the reaction CH2* → CH* + H* on Mo(110) was studied in harmonic transition-state theory on optB88-vdW//rev-vdW-DF2 (remark: the same calculation in rev-vdW-DF2 missed its lab check on barriers), where its log10 of the forward rate constant in s⁻¹ at 200 °C equals 11.0, its log10 of the forward rate constant in s⁻¹ at 300 °C equals 11.2, its log10 of the forward rate constant in s⁻¹ at 400 °C equals 11.4 and its common logarithm of the rate constant of the back reaction in s⁻¹ per site, at 300 °C and unit coverages equals 4.6. CH₂C(O)NC* + O* → CHC(O)NC* + OH* on Ru(10-15) was studied in harmonic transition-state theory on optB88-vdW//rev-vdW-DF2 (remark: the same calculation in rev-vdW-DF2 missed its lab check on barriers), where its base-10 logarithm of the per-site forward rate constant in s⁻¹ at 200 °C and unit coverages equals -2.7, its base-10 logarithm of the per-site forward rate constant in s⁻¹ at 300 °C and unit coverages equals 0.1, its base-10 logarithm of the per-site forward rate constant in s⁻¹ at 400 °C and unit coverages equals 2.0 and its common logarithm of the rate constant of the back reaction in s⁻¹ per site, at 300 °C and unit coverages equals 5.3. the reaction Ir(CH2CHCHCH2)(Cp)* → Ir(cyclo[CCHCHCHCH])(CH2CHCHCH2)* + H* on Ir(111) was studied in harmonic transition-state theory on RPBE//rev-vdW-DF2 (remark: the reactant is unbound in this method, so this means little), where its log10 of the forward rate constant in s⁻¹ at 200 °C equals 7.9, its log10 of the forward rate constant in s⁻¹ at 300 °C equals 8.9 and its log10 of the forward rate constant in s⁻¹ at 400 °C equals 9.7.